Calculated properties

* cation-deficient wurtzite Al$_{0.83}$Sc$_{0.17}$N with 4.17% of cation sites vacant to compensate O on 12.5% of anion sites, stress-free, one quasi-random Al38Sc8N42O6 cell: r2SCAN (remark: the same calculation in r2SCAN+rVV10 missed its lab check) thickness-extensional coupling factor squared, k_t² 14.6 %
* [Hf(C$_3$H$_6$NO$_2$)(OH)$_3$(H$_2$O)] in water, distorted octahedral, singlet, ligand bound by 1 amine N and 1 carboxyl O; ligand, in any protonation state: L-alaninate: B3LYP-D4/C-PCM with no outer waters maximum harmonic frequency ω$_{max}$ 3856 cm-1
* Mn at the symmetric Σ11 (113)[1$\bar{1}$0] tilt GB in face-centered cubic Ir, substituting for Ir, 2.72 solute atoms per nm²: r²SCAN + Landauer transport (remark: this method missed its lab check on pure metals' clean boundaries; what a magnetic solute adds depends strongly on the functional; may not be converged) solute-induced increase in specific grain boundary resistance 0.121 fΩ m², resistance-area product 0.406 fΩ m², mean electron reflectivity 45.2 %, area-normalised Landauer conductance, G/A 1.115 ×10¹⁵ S/m²
* amorphous SiCN:H with a hydrogen content of 39 at.% (simulation cell Si$_{36}$N$_{22}$C$_{28}$H$_{54}$), reaction Si-N + NH3 → Si-NH2 + H-N of one molecule with one Si-N bond, at one 1.72 Å bond picked as typical, with the attacked Si bonded to 3 N and 1 C, and the leaving N to 1 H and 2 Si at angles of 118° and 128° to the bond, in the product: r²SCAN+rVV10 (remark: the glass is a bond-switching model; other bonds change too) q$_{Bader}$(attacked Si) 3.04 e, Bader charge of the leaving nitrogen -1.55 e, AIM charge on the nitrogen atom from the reactant molecule -1.78 e, partial charge (Bader) on the transferred H 0.38 e
* zinc-blende SiGe [F-43m], Pd on Si's site, an ordered alloy, net spin 1 μB at charge -1 and 0 μB at charge -2: r2SCAN (remark: the spin is unsure; one charge would lose its carrier to a band) configuration-coordinate difference ΔQ between the q = -1 and q = -2 equilibrium geometries 3.11 amu^½ Å, largest atomic displacement between the -1 and -2 charge states 0.19 Å
* [WO$_2$(C$_2$H$_3$O$_2$)$_2$(OH)$_2$]²⁻ dianion in the aqueous phase, distorted octahedral, singlet, ligand bound by 2 carboxyl O; ligand, in any protonation state: acetate: ωB97M-V/SMD//B3LYP-D4 with no outer waters lowest Wiberg bond index (WBI) among the W–carboxyl O bonds 0.26, highest W–O(carboxyl) Wiberg bond order 0.28, lowest tungsten–oxido Wiberg bond order 1.57, maximum tungsten–oxo bond order (Wiberg) 1.58, lowest W–OH Wiberg bond index 0.70, WBI_max(W–OH) 0.79
* tetragonal ZrO$_2$:Sn (P42/nmc, Sn at 25% of cations), stress-free, one quasi-random Zr24Sn8O64 cell: r²SCAN+rVV10 (remark: this method missed its lab check; the tetragonal cell is distorted, and is tetragonal only on average; linear only in small fields) mean strain-clamped static permittivity, electronic plus ionic 43.8, lowest principal static dielectric constant at constant strain 17.8, intermediate principal value of the clamped static dielectric tensor 47.4, largest principal static ε$_r$ at constant strain 66.2
* TiN(001)–amorphous HfO$_2$–TiN(001) junction with O added at an areal density of 5.2 nm⁻², added O atom (bonded to 6 Ti at 2.19 to 2.24 Å; 4.3 Å into the electrode from the electrode's outer plane) at O on N's site (4.3 Å into the electrode from the electrode's outer plane) in a stack: PBEsol ΔSCF on r²SCAN geometries (remark: atoms' shifts narrowly missed their lab check; one small model of the interface; the stack has a lower, rebuilt form) O 1s core-level binding energy referenced to E$_F$ and calibrated against one experimental peak 531.54 eV
* Cu atom inserted into amorphous La$_2$O$_3$, charge +1, Fermi level at mid-gap, mean over cells' lowest sites: PBEsol on r²SCAN geometries (remark: not checked against measurements; a learned potential made the glass; the glass settled further in some cells) solution energy with respect to elemental bulk Cu 0.22 eV, dissolution energy with respect to a free Cu atom -3.85 eV
* AlCpI2 adsorbed on Al/Rh-terminated RhAl(110): optB88-vdW//rev-vdW-DF2 (remark: the same calculation in rev-vdW-DF2 missed its lab check on binding energies; some starts fell apart, so it may be short-lived) adsorption free energy in the harmonic approximation at 200 °C and 10 Pa -1.46 eV, adsorption free energy in the harmonic approximation at 300 °C and 10 Pa -1.15 eV, adsorption free energy in the harmonic approximation at 400 °C and 10 Pa -0.84 eV
* bare (010) β-Ga$_2$O$_3$: PBEsol ΔSCF on r²SCAN+rVV10 geometries (remark: its lab check passed, but had no case like this; the surface is metastable, as it has a lower form) O 1s binding energy (interior line, about 4 Å deep, referenced to the vacuum level, calibrated to one measured line) 536.42 eV
* surface-fluorinated monoclinic HfO$_2$($\bar{1}$11) (F areal density 18.3 nm⁻²), one impact of a neutral 35 eV Ar atom, incident along the normal, aimed at a point 0.1 Å from the highest Hf atom, on a line that passes 0.54 Å from F 1.8 Å above the top and 0.10 Å from Hf at the top, slab at 0 K: r²SCAN molecular dynamics (remark: not checked against measurements; one trajectory, not a mean) kinetic energy retained by the reflected argon 4.96 eV, Ar energy retention on reflection 14.2 %, final polar angle of the scattered Ar atom relative to the surface normal 49 deg, scattering angle of reflected Ar relative to the incident direction 131 deg
* thermal ALD of IrAl on Al/Ir-terminated IrAl(110) from IrH(PF3)4, then Al(CH3)3, then H2, doses: 10 Pa for 2 s then 100 Pa for 10 s then 100 Pa for 10 s, with 5 s purges: a mean-field microkinetic model on r²SCAN+rVV10//rev-vdW-DF2 (worse than guessing on published processes) (remark: this model missed its lab check; growth from the precursor alone may be false; the cycles deposit an excess of the co-reactant's metal, with solid AlP favoured; not yet steady) net Al deposition per ALD cycle at 400 °C 1.4 atoms/nm², net Ir deposition per ALD cycle at 400 °C 0.0051 atoms/nm²
* gaseous SiEtF3, name: ethyltrifluorosilane: ωB97X-D3(BJ) Hirshfeld partial charge on silicon 0.58 e, q$_{Hirshfeld}$(Et) -0.02 e, Hirshfeld charge per F atom -0.19 e
* amorphous In-Ga-Zn oxide (In:Ga:Zn = 2:1:1), O atom (bonded to 1 In, 1 Ga and 1 Zn; 3.45 Å from the defect) at interstitial H (charge -1; as H on metal; nearest metals Ga at 1.9 Å, In at 2.0 Å, Zn at 2.5 Å, In at 3.0 Å and In at 3.1 Å): HSE06 on r²SCAN geometries (remark: such values missed their lab check; a learned potential made the glass; usually not the lowest form at this charge) C_Q(¹⁷O) 4.30 MHz
* cubic diamond (C), lithium substitutional (Li$_\text{C}$), with the pure elements as reservoirs: HSE06 (remark: not checked against measurements) defect formation energy of the -3 charge state for E$_F$ at the valence band edge 18.66 eV
* cleavage of the Si–N bond in the silicon nitride model cluster Si(NH$_2$)$_3$-NHSiH$_3$ by aqueous HF$_2$⁻ in the presence of NH$_4$⁺, 3 further explicit waters, etchant at 1 mol/L, its parts already together, associative path: ωB97M-V/SMD//B3LYP-D4 (remark: this method missed its lab check; probably overstates the barrier, as another protonated group would leave first; ωB97M-V's Si-N barriers are far below those from measured etch rates) free energy of activation ΔG$_{act}$ (25 °C, max. rise from reactants or any prior minimum, even off-path) 42.7 kJ mol⁻¹, log10 of the reaction rate per bond in 1/s from the Eyring equation at 25 °C with the preassociated etchant complex at 1 M 5.3
* polar orthorhombic (Pca21) ZrO$_2$ with Al on 6.25% of the cation sites and compensating vacancies on 1.56% of the O sites, clamped to the polar phase's (001) plane at -2% biaxial strain, in its own lowest orientation, one quasi-random Zr30Al2O63 cell: r2SCAN (remark: not checked against measurements) smallest of the three pseudocubic lattice parameters 4.953 Å, intermediate pseudo-cubic cell parameter 5.171 Å, pseudocubic long-axis length 5.293 Å
* AlI$_2$(ads) on Al$_3$Sc(111) with Al/Sc termination: optB88-vdW//rev-vdW-DF2 (remark: the same calculation in rev-vdW-DF2 missed its lab check) formation energy E$_f$ with respect to solid aluminum and gaseous HI and H$_2$ -3.57 eV
* the aqueous cleavage of the Si-O bond of SiF3-OSi(OH)3 (a cluster model of SiO2) by NH2OH (by its O), 3 further explicit waters, etchant at 1 mol/L, associative path: ωB97M-V/C-PCM//B3LYP-D4 (remark: this method missed its lab check; a lower path may exist) activation free energy at 25 °C (largest rise from the reactants or any earlier minimum) 43.5 kJ mol⁻¹, lg(k/s⁻¹) per bond from Eyring theory at 25 °C and c(etchant) = 1 mol/L 5.2
* amorphous form of InGaZnO$_4$, O atom (bonded to 1 In and 3 Zn; 2.46 Å from the defect) at interstitial H (charge -1; as H on metal; nearest metals Zn at 1.6 Å, Ga at 1.7 Å, Zn at 3.0 Å, Zn at 3.2 Å and Ga at 3.3 Å): LAK on r²SCAN geometries (remark: such values missed their lab check; a learned potential made the glass; usually not the lowest form at this charge) C_Q(¹⁷O) 2.03 MHz
* Ni solute at the Σ5(210)[001] STGB in fcc Cu, one solute atom per 0.86 nm²: r2SCAN (remark: this method missed its lab check) impurity segregation energy from substitutional solution in bulk copper, energetically most favourable site (negative if bound) 0.00 eV
* Si$_{32}$C$_{16}$O$_{48}$H$_{32}$ supercell representing OSG (SiCOH) with one CH$_2$ bridge per three oxygen bridges, reaction Si-C + NH3 → Si-NH2 + H-C of one molecule with one Si-C bond, at one 1.86 Å bond picked for a low transition state, with the attacked Si bonded to 2 O and 2 C, and the leaving C to 2 H and 2 Si at angles of 105°, 106° and 126° to the bond: r²SCAN+rVV10 (remark: this method missed its lab check on reaction energies; the glass is a bond-switching model) reaction free energy ΔG (T = 25 °C, p = 1 bar for each gas) 0.10 eV, reaction free energy ΔG (T = 400 °C, p = 1 bar for each gas) 0.69 eV, reaction free energy ΔG (T = 900 °C, p = 1 bar for each gas) 1.42 eV
* gas-phase ion-pair formation e⁻ + BHMe2 → BHMe⁺ + CH3⁻ + e⁻: ωB97M-V//ωB97X-D3(BJ) (remark: not checked against measurements) thermochemical threshold E$_{th}$(0 K) 11.31 eV